First-principles data

* TiNaO2 [R3m]: PBEsol average volume per atom 10.5 Å³/atom
* WRb2I6 [Fm-3m]: PBE Poisson's ratio νH in the Hill approximation 0.308, aggregate compressional wave velocity VP 1.728 km/s, transverse sound velocity vt of the polycrystalline aggregate 0.909 km/s, θD from elastic constants 86.69 K
* Cr3PO7 [R3m]: r2SCAN total magnetic moment per atom 0.82 μB per atom
* CoPdTe4 [P2/m], -1.6% biaxial strain in the (001) plane: LDA longest Co–X distance (X = first-shell neighbor) 2.509 Å, lattice strain perpendicular to the (001) planes 1.236 %